According to DFT-r2SCAN, Ge1 Li1 Mn1 Ni1 (F-43m, #216) has a magnetic moment of 1.04 μB per atom. At the G0W0 with the Bethe-Salpeter equation (from r²SCAN) level, elpasolite Cs2NaScBr6 (Fm-3m) shows a computed G0W0+BSE optical gap of 4.68 eV, a lowest G₀W₀-BSE excitation energy at Q = 0 of 4.68 eV and a computed exciton binding energy Eb accounted for in the optical band gap of 1.50 eV. At the DFT-PBE level, Ca1 F6 Pb1 (R-3, #148) shows a computed band-gap energy of 3.53 eV. At the PBE+U level, Mg3 Ni4 O8 (R-3m, #166) shows a V/N of 10.0 Å³/atom. According to r²SCANh, Co2Al3V5O20 (Cmcm) (element: Li) has a gravimetric capacity when filled with Li of 34 mAh/g. At the DFT-r2SCAN level, Al1 Ga1 Te5 (I-4, #82) shows a mass per unit volume of 5.28 g/cc, an energy relative to competing phases of 4 meV per atom and a cohesive energy of the solid of 2.89 eV/atom. According to DFT-r2SCAN, Ag1 Ba1 F4 (Cmc2_1, #36) has a V/N of 16.8 Å³/atom. According to DFT-r2SCAN, KInSn2 (P212121) has a mass per unit volume of 5.06 g/cc, an energy relative to competing phases of -2 meV per atom and a cohesive energy of the solid of 2.70 eV/atom. According to DFT-PBE, Gd2 Li1 O6 Ta1 (P2_1/c, #14) has a largest site-resolved magnetic moment of 6.78 μ_B, a saturation magnetisation μ_0M_s of 0.00 T and a FM stabilisation energy against the most favourable competing order of -3 meV per magnetic atom. According to DFT-HSE06, Dy1 Er1 Li2 Se4 (R-3m, #166) (remark: 4f levels left out) has a computed band-gap energy of 2.29 eV. According to r²SCAN+rVV10, Rb1 Sc1 Te2 (P-3m1, #164) has a V/N of 33.9 Å³/atom. According to DFT-r2SCAN, Ir1 Li1 O4 Si1 (P4_122, #91) has a mass per unit volume of 6.99 g/cc, an energy relative to competing phases of 143 meV per atom and a cohesive energy of the solid of 5.52 eV/atom. According to r²SCAN+rVV10, TlSnSbSe3 (P-1) has a shear modulus μ of 14 GPa and a Young's modulus (Y) of 36 GPa. According to the learned potential PET-OMATPES, at its own relaxed structure and not DFT's, Na5Lu3Fe2O10 (C2/m) has a MLIP-relaxed volume of 11.92 Å³/atom, an E_f (MLIP energies, MLIP-relaxed geometries) of -2.575 eV/atom and a machine-learned force field energy above the hull of competing phases at MLFF-optimised geometries of 9 meV per atom. At the r²SCAN with spin-orbit coupling level, LuAcS3 (Cmcm) shows a VBM spin splitting (r2SCAN) of 0.000 meV, a Rashba parameter at the VBM (r2SCAN) of 0.00 eV Å, a r2SCAN spin splitting at the conduction band minimum of 0.000 meV, a r2SCAN Rashba coefficient αR at the CBM of 0.00 eV Å and a valence-band-edge valley splitting calculated with r²SCAN of 0.000 meV. According to DFT-PBE, Al6 Ca2 Mg2 Pd6 Pt3 (R-3m, #166) has a computed band-gap energy of 0.00 eV.